DFT results

compound & symmetry & theory & enthalpy of formation [eV per atom] \\
\hline
Hg$_{3}$O$_{2}$Tl$_{4}$ & No. 12 & r²SCAN+rVV10 & -0.36 \\
ZrPd6Au2 & P42/mnm & DFT-r2SCAN & -0.46 \\
Cd$_{2}$F$_{8}$LiMo & No. 65 & r²SCAN+U & -2.68 \\
B$_{2}$FeRh$_{3}$Ru$_{2}$Ti$_{2}$ & No. 55 & DFT-r2SCAN & -0.62 \\
B$_{2}$Fe$_{2}$Ho & No. 139 & DFT-r2SCAN & -0.37 \\
Al$_{9}$La$_{3}$Pt$_{2}$ & No. 71 & DFT-r2SCAN & -0.73 \\
Ba$_{8}$Pd$_{2}$PtRh & No. 65 & DFT-r2SCAN & -0.46 \\
FeRh$_{4}$Zn$_{2}$Zr & No. 123 & DFT-r2SCAN & -0.63 \\